GaN (P63mc) at a doping level of 2.7×10²¹ cm⁻³ (6.25% substitution of N by Te), periodic array of neutral dopants, at the undoped r2SCAN lattice, no spin-orbit coupling
functional: TASK on r2SCAN geometries
remark: not checked against measurements; its carriers are neither clearly free nor bound; the valence band edge is ill-defined
mean energy of the Te p level in the valence band (above the valence band edge): -0.19 eV
bottom of the Te p level in the valence band (above the valence band edge): -0.37 eV
top of the Te p level in the valence band (above the valence band edge): 0.01 eV
filling of the Te p level in the valence band: 100 %
share on Te of the Te p level in the valence band: 31 %